Task: estimate the r²SCAN result for cubic Sr₂NiWO₆ (strontium nickel tungstate) in Fm3̄m (constrained to the Ba₂NiWO₆ lattice).
Answer: mean nearest-neighbor separation 2.139 Å and Sr-site bond length averaged over the 12 nearest neighbours 2.857 Å

Task: estimate the GFN1-xTB (tight binding) result for trigonal PbSi₅C₆ in P3m1 (ε_biax = -1.2% in the (0001) plane).
Answer: theoretical min. direct gap 2.372 eV

Q: What does r²SCAN give for trigonal Pd₄Au₃Ag₂Cd₃ in P3̄m1?
A: The volume per atom is 17.1 Å³/atom.

Task: estimate the MACE-MPA-0 (machine-learned potential) result for hexagonal Bi₂ScAlO₆ in P6̄m2.
Answer: second-order elastic constant C44 76.69 GPa, VRH Poisson's ratio 0.351, polycrystalline longitudinal elastic wave velocity vl 5.238 km/s, transverse elastic wave velocity in the polycrystal 2.507 km/s and elastic Debye temperature θD 348.3 K

Task: estimate the DFT-LDA result for an ultrathin sheet of NbSnSe₂Te₂.
Answer: D(E) averaged from about 0.2 eV below to about 0.2 eV above EF 0.436 states/eV per atom

Task: estimate the GGA-PBE result for hexagonal LaAgCu in P6̄m2.
Answer: D(E) averaged from about 0.2 eV below to about 0.2 eV above EF 0.717 states/eV per atom and average vF 4.785 10⁵ m/s

Q: What does GGA-PBEsol give for trigonal MgZn₃S₂Se₂ in P3m1 (at a pressure of 2 GPa)?
A: The ΔV/V0 is -2.807 %.

Q: What does DFT-LDA give for La2FeAlO6 in P4/mmm (remark: doubtful)?
A: The largest local magnetic moment (spin contribution) is 2.305 μB.

Task: estimate the SCAN result for rhombohedral Ti₂Si₃C₅ in R3m (remark: doubtful: it includes the strain energy of another functional's geometry).
Answer: formation energy -0.27 eV per atom

Q: What does GGA-PBEsol give for tetragonal NbRu in P4/mmm ([110] axis strained uniaxially by +0.5%)?
A: The D(E) averaged from about 0.2 eV below to about 0.2 eV above EF is 1.156 states/eV per atom, the average vF is 4.661 10⁵ m/s, the E(ε) − E(0) is 0.121 meV per atom and the tension-positive uniaxial stress is 0.848 GPa.

Task: estimate the GGA-PBEsol result for PdNiIn3 in P3m1 (+0.75% uniaxial strain along [0001]) (remark: doubtful).
Answer: E(ε) − E(0) 0.501 meV per atom

Task: estimate the GGA-PBEsol result for monoclinic GeSiO₄ in C2 ([001] axis strained uniaxially by -0.5%).
Answer: lattice parameter along the a axis 8.936 Å, length of lattice vector b 5.056 Å, length of lattice vector c 8.382 Å, crystallographic density Dx 2.889 g/cm³, mean nearest-neighbor separation 1.674 Å and shortest center-to-vertex distance in the Si coordination polyhedron 1.618 Å

Q: What does AM05 give for cubic Cs₂NaFeF₆ in Fm3̄m (remark: doubtful)?
A: The me* is 8.64 mₑ.

Task: estimate the GGA-PBE result for ScPb2BiO6 in Amm2.
Answer: formation energy -1.56 eV per atom

Task: estimate the GGA-PBE result for triclinic Tb₂Mn₁₄Ga₃C₂ in P1̄.
Answer: formation energy -0.13 eV per atom

Q: What does r²SCAN give for monoclinic Sn₃Ge₃N₈ in C2?
A: The volume per atom is 13.0 Å³/atom.

Q: What does LDA (VWN) give for C15 LuFe₂ in Fd3̄m (alternating spin-up and spin-down (001) planes) (remark: doubtful: it includes the strain energy of another functional's geometry)?
A: The relative energy vs. the run started from ferromagnetic order is 87.65 meV per Fe atom.

Q: What does GGA-PBEsol give for an ultrathin sheet of WMoS₄ (uniaxial strain of +3% in the sheet plane, transverse to the shortest primitive vector, no Poisson relaxation) (remark: without LO-TO splitting)?
A: The highest-frequency Γ mode without LO–TO splitting is 453 cm⁻¹.

Task: estimate the SevenNet-0 (machine-learned potential) result for rhombohedral Cd₆PAs₃ in R3̄m (remark: without LO-TO splitting).
Answer: highest-frequency Γ mode without LO–TO splitting 178 cm⁻¹

Q: What does r²SCAN give for tetragonal Na₂SrSnS₄ in I4̄2m?
A: The me* is 0.35 mₑ.

Task: estimate the revPBE result for monoclinic LiTaO₃ (lithium metatantalate) in C2/c.
Answer: formation energy -2.52 eV per atom
When LiTaO3 (hexagonal, R3c) is measured, the formation enthalpy is -1419.2 kJ/mol (298 K).

Q: What does DFT-LDA give for In2AsBi in P-4m2?
A: The volume per atom is 25.0 Å³/atom.

Task: estimate the GGA-PBEsol result for tetragonal Ge₅Si in I4̄m2 (remark: doubtful: the gap is so narrow that the bands may be crossed or inverted).
Answer: theoretical min. direct gap 0.047 eV

Task: estimate the HSE03 result for tetragonal GeO₂ (germanium(IV) oxide) in I4₁/amd.
Answer: theoretical min. direct gap 4.606 eV
In the lab, GeO2 (rutile, P42/mnm) shows a band gap of 4.68 eV.